DFT results

Compound & Symmetry & System & Theory & Result \\
\hline
NbS & P-6m2, no. 187 & - & LDA & electronic density of states near the Fermi level (within about 0.2 eV) 0.625 states/eV per atom; mean Fermi speed 5.629 10⁵ m/s \\
TiNbAlC & P-6m2 & +0.8% biaxial strain in the (0001) plane & LDA & electronic density of states near the Fermi level (within about 0.2 eV) 0.346 states/eV per atom; total energy per atom referenced to zero strain 2.003 meV per atom; ⟨σ$_{∥}$⟩ (tension positive) 2.875 GPa \\
AgAuSn & I4mm, no. 107 & - & LDA (VWN) & electronic density of states near the Fermi level (within about 0.2 eV) 0.265 states/eV per atom \\
NbAg7 & Im-3m & - & PBEsol & electronic density of states near the Fermi level (within about 0.2 eV) 1.658 states/eV per atom \\
CrTaS$_{2}$Se$_{2}$ & P3m1, no. 156 & -0.75% biaxial strain in the (0001) plane & LDA & electronic density of states near the Fermi level (within about 0.2 eV) 0.496 states/eV per atom \\
Ni$_{3}$Zn & Pm-3m, no. 221 & on the lattice of Ni3Si & PBEsol & electronic density of states near the Fermi level (within about 0.2 eV) 1.017 states/eV per atom; mean Fermi speed 2.502 10⁵ m/s; degree of spin polarisation around E$_{F}$ -36.32 %; Voigt–Reuss–Hill shear modulus 87.40 GPa; Young's modulus (Voigt–Reuss–Hill average) 235.0 GPa; second-order elastic constant C$_{11}$ 306.5 GPa \\
Nb$_{3}$W$_{2}$Mo$_{2}$ & Fmm2, no. 42 & - & r2SCAN & electronic density of states near the Fermi level (within about 0.2 eV) 0.644 states/eV per atom \\
hcp Pd & P6$_{3}$/mmc, no. 194 & - & PBEsol & electronic density of states near the Fermi level (within about 0.2 eV) 2.437 states/eV per atom \\